When hole transport in molybdenum sulfide selenide (space group P-3m1, No. 164) is calculated with r²SCAN + SOC (remark: The undoped crystal's own electrons and holes change the coefficient by 10 μV/K or more up to 10¹⁹ per cm³ at 900 K, and the second set's often at heavier doping and lower temperature too. Those values hang on the gap, and on giving electrons and holes the same relaxation time. r2SCAN usually makes a gap too narrow. HSE06 gives these bands a gap of 1.26 eV), the highest power factor over relaxation time (300 K) is 4.1 ×10¹⁰ W/(m K² s), the highest power factor over relaxation time (600 K) is 9.1 ×10¹⁰ W/(m K² s) and the highest power factor over relaxation time (900 K) is 14 ×10¹⁰ W/(m K² s).
We ran r²SCAN + SOC on conduction electrons in CsLuW₂O₈ (space group P2/c, No. 13) (remark: The electrons are so heavy that they may hop rather than move in bands, which the calculation assumes) and found that its highest power factor over relaxation time (300 K) is 7.7 ×10¹⁰ W/(m K² s), its highest power factor over relaxation time (600 K) is 9.9 ×10¹⁰ W/(m K² s) and its highest power factor over relaxation time (900 K) is 9.1 ×10¹⁰ W/(m K² s).
We ran HSE06 + SOC on holes in GaSe2 (space group P-1) and found that its highest power factor over relaxation time (300 K) is 14 ×10¹⁰ W/(m K² s), its highest power factor over relaxation time (600 K) is 24 ×10¹⁰ W/(m K² s) and its highest power factor over relaxation time (900 K) is 30 ×10¹⁰ W/(m K² s).
When conduction electrons in ordered Hf₀.₅Ti₀.₅S₂ (space group C2/m, No. 12) is calculated with HSE06 + SOC, the highest power factor over relaxation time (300 K) is 19 ×10¹⁰ W/(m K² s), the highest power factor over relaxation time (600 K) is 54 ×10¹⁰ W/(m K² s) and the highest power factor over relaxation time (900 K) is 87 ×10¹⁰ W/(m K² s).
When conduction electrons in La₃AgSiS₇ (space group P6₃, No. 173) is calculated with r²SCAN + SOC, the highest power factor over relaxation time (300 K) is 7.1 ×10¹⁰ W/(m K² s), the highest power factor over relaxation time (600 K) is 12 ×10¹⁰ W/(m K² s) and the highest power factor over relaxation time (900 K) is 14 ×10¹⁰ W/(m K² s).
We ran r²SCAN + SOC on electrons in Cu3PS4 (space group I-42m) (remark: The undoped crystal's own electrons and holes change the coefficient by 10 μV/K or more up to 10¹⁸ per cm³ at 900 K, and the second set's often at heavier doping and lower temperature too. Those values hang on the gap, and on giving electrons and holes the same relaxation time. r2SCAN usually makes a gap too narrow. HSE06 gives these bands a gap of 2.11 eV) and found that its highest power factor over relaxation time (with a coefficient of at least 100 microvolt per K, 300 K) is 6.8 ×10¹⁰ W/(m K² s).
When conduction electrons in ZrP₂S₆ (space group P4₂/m, No. 84) is calculated with r²SCAN + SOC, the highest power factor over relaxation time (300 K) is 3.9 ×10¹⁰ W/(m K² s), the highest power factor over relaxation time (600 K) is 10 ×10¹⁰ W/(m K² s) and the highest power factor over relaxation time (900 K) is 17 ×10¹⁰ W/(m K² s).
We ran DFT-HSE06 on hole transport in CsPrS₂ (space group R-3m, No. 166) and found that its highest power factor over relaxation time (with a coefficient of at least 100 microvolt per K, 300 K) is 17 ×10¹⁰ W/(m K² s).